DFT results

compound  system  functional  net spin on the atom (in its Voronoi cell) [electrons]
zinc blende GaAs  Tiᵢ, charge +2, spin 1, about C3v symmetry, nucleus: Ga with 4 As at 2.44 to 2.49 Å, 4.7 Å from the atom with the most spin, mean of 6 alike  DD-PBE0 on HSE06 geometries  0.005